Simulation summary

r2SCAN on r2SCAN+rVV10 geometries run on substrate-free HfO2 film with a thickness of 5 cation layers, cut parallel to the (111) plane of the polar Pca21 crystal, polar axis c, with 1 NH3 taken up on each face per 45 Å² cell (remark: not checked against measurements; includes the effect of the field from its faces' net charge) finished: surface excess energy per unit area relative to the parent crystal and gaseous NH3 at 0 K, averaged over both sides = 1.014 J/m^2, ΔE vs. bulk m-phase (P21/c) and free NH3 at 0 K = 346.0 meV per cation, mean NH3 uptake energy per molecule, relative to the adsorbate-free film (negative if downhill) = -1.367 eV
r²SCAN run on β-Ga2O3 (C2/m), Mn on Ga's site, on the Ga site with 6 O neighbours at a mean 2.00 Å, net spin 4 μB at charge 0 and 5 μB at charge -1 (remark: the host also self-traps holes; from an extrapolated curve; such barriers missed their lab check, and real ones can be far lower) finished: classical thermal barrier for hole capture from the 1D configuration-coordinate model, starting charge state -1 = 0.58 eV, Marcus barrier for valence-band hole capture by the -1 charge state = 0.61 eV
ωB97M-V//ωB97X-D3(BJ) run on the gas-phase dissociative electron attachment e⁻ + Bi(SH) → Bi + SH⁻ (remark: not checked against measurements) finished: Eth (thermochemical, 0 K) = 0.04 eV
PW6B95-D3(BJ)//ωB97X-D3(BJ) run on the reactant complex of the gas-phase reaction Ti(N(CH3)2)4 + C6H5OH → Ti(OC6H5)(N(CH3)2)3 + HN(CH3)2, singlet; second reactant: a molecular model of a phenolic hydroxyl; surface modeled: an oxidised carbon mask, or a resist (remark: not checked against measurements) finished: H_rel (298 K, separated reactants as zero) = -36.9 kJ mol⁻¹
a collision-limit estimate on r2SCAN-D4//PBE0-D3(BJ) run on gas-phase reaction SbCl2I → SbCl2 + I (remark: not checked against measurements) finished: maximum possible log10 k∞ at 200 °C, k∞ in s⁻¹ = -6.9, maximum possible log10 k∞ at 300 °C, k∞ in s⁻¹ = -2.9, maximum possible log10 k∞ at 400 °C, k∞ in s⁻¹ = 0.0
r²SCAN run on polar orthorhombic ZrO2 whose cation sites are 12.5% Gd and 6.25% Ge, with 3.12% of the O sites vacant to compensate, stress-free, one quasi-random Zr26Gd4Ge2O62 cell (remark: not checked against measurements; the polar phase is strongly distorted) finished: unit-cell dimension a = 5.284 angstrom, lattice parameter b = 5.125 angstrom, c lattice parameter = 5.153 angstrom
PBEsol on r2SCAN geometries run on Ru-for-Ta substitution in amorphous Ta50Si20N30, mean over sites (remark: not checked against measurements; a learned potential made the glass) finished: substitution energy relative to bulk Ru and bulk Ta = 0.95 eV
HSE06 run on an O vacancy near the interface of amorphous HfO2 on amorphous InGa3Zn2O8, 4.1 Å into the amorphous InGa3Zn2O8 from interface 1, at a site bonded to 1 Ga + 2 In (remark: one site in one model; a metastable level; the glass itself may hold the carrier; this method missed its lab check) finished: (+1/0) charge transition level above the VBM of amorphous InGa3Zn2O8 = 2.75 eV, CTL (+1/0) depth below the a-InGa3Zn2O8 CBM = 0.11 eV, (+1/0) charge transition level above the VBM of amorphous HfO2 = 2.31 eV, CTL (+1/0) depth below the a-HfO2 CBM = 3.25 eV